Within PET-OMat-S (machine-learned potential), cadmium tin arsenide (R-3m) is found to have a ΘD (elastic) of 203.0 K. As measured, CdSnAs2 (I-42d) has a Debye temperature of 223 K (from elastic constants).

Ga4NAs3 (I-42m) was studied in PBE, where its V/N equals 20 A^3/atom.